Calculated properties

Compound & Space group & Theory & Result \\
\hline
orthorhombic Ba$_3$Au$_4$Sn$_4$ & Immm, No. 71 & r²SCAN & plasma frequency ω$_p$ 3.28 eV; Fermi velocity v$_F$ (rms) 4.52 ×10⁵ m/s; product of resistivity and mean free path 22.9 ×10⁻¹⁶ Ω m²; ω$_p$,min 1.97 eV; maximum plasma energy ħω_p 3.95 eV; ρ$_{0λ}$ along the best axis 17.1 ×10⁻¹⁶ Ω m² \\
hexagonal MgCo$_3$B$_2$ & P6$_4$22, No. 181 & r²SCAN & orbital-resolved DOS at E$_F$ for Co 3d (eV⁻¹ per Co atom) 0.53; orbital-resolved DOS at E$_F$ for B 2p (eV⁻¹ per B atom) 0.11 \\